DFT results

compound, symmetry, case, lab value, theory, remark, result
As1 H1 Sr1, "R3m, #160", -, -, DFT (PBEsol), -, lowest optical phonon at the zone centre (negative if imaginary) 121.4 cm⁻¹; mean electronic relative permittivity 8.095; long-wavelength refractive index (mean over directions) 2.845
Ge1 Si1, "Fmmm, #69", -1% isotropic strain within the (001) plane, "Si0.5Ge0.5 (alloy, amorphous): optical gap = 1.43 eV (film, hydrogenated a-Si,Ge:H, about 50 at.% Ge, magnetron sputtered, Tauc plot)", AM05, -, computed band gap 0.00 eV
In2 Ti1 Zn1, "P4/mmm, #123", -, -, HSE06 hybrid DFT, -, computed band gap 0.00 eV
HfS2Br2, P-1, -, -, r2SCAN+D3(BJ), -, volume 26.0 Å³/atom
Ir1 Mg1 Sc1 Sn1, "F-43m, #216", -, -, DFT-LDA, -, computed band gap 0.71 eV
Fe1 Mg1 O2, "I4_1/amd, #141", -, -, MACE-MPA-0 (machine-learned potential), doubtful: it relaxed to a cell whose proportions differ from the given one's by over 8%, shear modulus (Hill average) 47.62 GPa; Young's modulus (Hill average) 128.1 GPa; elastic constant C11 159.5 GPa; elastic constant C12 107.0 GPa; elastic constant C13 132.3 GPa; elastic constant C33 215.0 GPa
In1 O1 Sc1, "R-3m, #166", -, -, DFT (PBEsol), -, energy of formation -2.10 eV/atom
As2 Cs1 Li4 Rb1, "Pmm2, #25", -, -, PBEsol+D3(BJ), -, energy of formation -0.68 eV/atom
InCu2Sb, R-3m, -, -, HSE06 hybrid DFT, doubtful: it relaxed to a cell whose proportions differ from the given one's by over 8%, volume 19.6 Å³/atom
Ag1 Cd1 Sc1 Y1, "P4mm, #99", -, -, TPSS, -, density of states within about 0.2 eV of the Fermi level 1.013 states/eV per atom; mean Fermi velocity 2.889 10⁵ m/s
CsPbIrH6, P3m1, on the lattice of RbPbIrH6, -, r2SCAN meta-GGA, -, lowest optical phonon at the zone centre (negative if imaginary) 49.38 cm⁻¹; mean electronic relative permittivity 4.949; long-wavelength refractive index (mean over directions) 2.225; birefringence (extraordinary less ordinary index) -0.440
Ir2 O8 Ta1 V1, "Immm, #71", -0.5% isotropic strain within the (001) plane, -, r2SCAN meta-GGA, -, volume 10.7 Å³/atom
Ca2Pt3Sn, R-3m, -, -, r2SCAN meta-GGA, -, volume 19.9 Å³/atom
YAu, Cmcm, -, -, HSE06 hybrid DFT, without LO-TO splitting, top optical phonon 153 cm-1
Ag3 S3 Ta1 Te1, "R3m, #160", -, -, DFT (PBEsol), -, volume 27.3 Å³/atom
Cu1 Y1 Zn1, "C2/m, #12", -, -, r2SCAN+rVV10, -, volume 18.3 Å³/atom
La2 Na1 O6 Ru1, "C2/m, #12", -, -, DFT (PBEsol), not the ground state, lowest optical phonon at the zone centre (negative if imaginary) 76.54 cm⁻¹
Fe2 Ir1 Zn1, "P4/mmm, #123", -, -, HSE06 hybrid DFT, -, lowest optical phonon at the zone centre (negative if imaginary) 133.8 cm⁻¹
Pd1 Ti3, "Pm-3n, #223", -, -, optB86b-vdW, -, volume 15.8 Å³/atom
PbBiO2I, I4mm, -, -, DFT (PBEsol), -, onset of strong absorption (10 per μm) 2.550 eV; reflectance at 589 nm 28.88 %; refractive index at 589 nm 3.322; extinction coefficient at 589 nm 0.053; refractive index at 193 nm 1.778; extinction coefficient at 193 nm 1.908
As1 In1 Li2 S4, "I-42m, #121", -, -, DD-r2SCANH, -, computed band gap 1.70 eV
Al1 P1 S1 Zn1, "R3m, #160", -, -, r2SCAN meta-GGA, -, hole mass (harmonic mean over directions) 0.387 m_e
N2 Y3, "R-3m, #166", -, -, HSE06+D3(BJ), -, lowest optical phonon at the zone centre (negative if imaginary) 96.49 cm⁻¹
Ca1 Mo2 O8 Pb1, "I-4, #82", -, -, PET-OMAD-S (machine-learned potential), -, transverse speed of sound in a polycrystal 2.311 km/s; elastic Debye temperature 321.4 K